- h-BN [P6_3/mmc, #194], complex formed by nitrogen-site oxygen and boron-site magnesium, at the measured lattice, charge -1, spin 1/2, about Cs symmetry, nucleus: N with 3 B at 1.44 to 1.51 Å and 1 Mg at 2.29 Å, 1.51 Å from the atom with the most spin: DD-PBE0 on HSE06 geometries (remark: the sign means little, as η is near 1) ¹⁴N quadrupole coupling constant e²qQ/h -0.56 MHz